At the DFT (PBEsol) level, Sc2V3O8 [C2/m, No. 12] shows an average volume per atom of 10.6 A^3/atom.

At the HSEsol level, Li incorporated on the Mg sublattice (Li(Mg)) (4-fold site) in Mg6YAg4 [P-6m2, No. 187] (1 out of 18) shows a near-Fermi-level density of states (DOS, window half-width ≈ 0.4 eV) of 0.359 states/eV per atom.

At the r2SCAN meta-GGA level, C incorporated on the O sublattice (C(O)) in LaYSbO2 [I4mm, No. 107] (1 out of 10) shows a lattice parameter along the a axis of 3.955 Å, a c of 13.94 Å, an average bond length at the dopant site (4 nearest neighbors) of 2.300 Å and a change in average atomic volume of 2.395 %.

According to HSE06 hybrid DFT, a (11-20) film of GdPtP (about 10 Å thick, with La for the outermost Gd) (remark: doubtful) has a work function of 3.51 eV.

At the r2SCAN meta-GGA level, a (10-10)-oriented surface of MnNiSn [P63/mmc, No. 194] (slab thickness = 11.2 Å) shows a work function of 4.70 eV.

According to MACE-MPA-0 (machine-learned potential), a neutral Ru vacancy (V(Ru)) in RuCo2Ni [P4/mmm, No. 123] (32-atom supercell, referenced to the pure elements) has a formation enthalpy of 1.17 eV.

According to HSE06 hybrid DFT, Zn incorporated on the Al sublattice (Zn(Al)) (site 4 of 4) in GaAl2As3 [Pm, No. 6] (x_Zn = 6.25%) has a calculated widest band gap in the vicinity of the Fermi level of 1.981 eV and a calculated HOMO-LUMO energy gap ΔEHL of 0.000 eV.

According to HISS, Pd4NiPt4 [I4/mmm, No. 139] (remark: doubtful) has an average volume per atom of 14.7 A^3/atom.

At the EAM (force field) level, Ni5CuAu3 [Imm2, No. 44] shows a S-wave velocity of the polycrystalline material of 1.615 km/s and a Debye temperature (elastic) of 230.0 K.

According to EAM (force field), Ag4Cu3Ni2 [C2/m, No. 12] has a bulk modulus B of 114 GPa.

According to DFT-LDA, the (110) surface of Mg2ZnS2Se [Cmc21] (6.0 Å film) has an E_vac − E_CBM of 3.56 eV.

According to DFT (PBEsol), Zn incorporated on the Al sublattice (Zn(Al)) in β-cobalt aluminide (1 out of 16) has a near-Fermi-level density of states (DOS, window half-width ≈ 0.4 eV) of 0.445 states/eV per atom.

According to r2SCAN meta-GGA, a sheet of VNi2Te3 [P21/m, No. 11] (2L) has a work function of 4.69 eV.

At the EAM (force field) level, Ti8Ni2CuAg [I4/mmm, No. 139] shows a bulk modulus B of 104 GPa.

At the r2SCAN+SOC level, the (001) surface of Ti2As [Pnma] (12.2 Å film) (remark: doubtful: it includes the strain energy of another functional's geometry) shows a specific surface energy of 1.85 J m⁻².

At the PET-MAD-S 1.6+D3(BJ) (machine-learned potential) level, a sheet of CuC3NH4I [P-1, No. 2] (1-layer) shows an energy of cleavage of 0.24 J m⁻².